DFT (r2SCAN) predicts that the Y-Pd-Pb compound YPdPb (space group P-62m) has a bulk modulus B of 92 GPa.

DFT (PBEsol) predicts that the Ca-Ir-Zn compound Ca3IrZn2 (space group Pnma) has a bulk modulus B of 40 GPa.

r²SCAN+U gives the chromium uranium oxide Cr2UO6 (space group P-31m) a bulk modulus B of 219 GPa.

DFT (r2SCAN) predicts that the iron nickel germanide FeNi12Ge3 (space group Im-3m) has a bulk modulus B of 213 GPa.

DFT (r2SCAN) gives CaFePH (space group P4/nmm) a bulk modulus B of 60 GPa.

r²SCAN+rVV10 gives chalcopyrite copper aluminum telluride a bulk modulus B of 59 GPa.

DFT (r2SCAN) predicts that the bismuth iridium oxide Bi5Ir2O12 (space group C2/m) has a bulk modulus B of 121 GPa.

r²SCAN+rVV10 predicts that caesium cadmium bromide (space group Pnma) has a bulk modulus B of 20 GPa.

DFT (r2SCAN) gives BaMg2Au3 (space group Cmcm) a bulk modulus B of 52 GPa.

r²SCAN+U predicts that the lithium manganese tungsten oxide Li4MnW3O12 (space group P1) has a bulk modulus B of 99 GPa.

DFT (r2SCAN) predicts that the thallium fluoride Tl2F3 (space group C2/m) has a bulk modulus B of 25 GPa.

DFT (r2SCAN) gives the Ti-Re-In compound Ti2ReIn (space group P4/mmm) a bulk modulus B of 155 GPa.

r²SCAN+rVV10 gives Ti4Cd2N (space group Fd-3m) a bulk modulus B of 144 GPa.

DFT (r2SCAN) gives the Cu-Au-Ga compound Cu3AuGa (space group Pnma) a bulk modulus B of 147 GPa.

r²SCAN+rVV10 gives the hafnium zinc nitride Hf4ZnN2 (space group Cmcm) a bulk modulus B of 197 GPa.

DFT (r2SCAN) gives TiPt3Cu2 (space group Cmmm) a bulk modulus B of 221 GPa.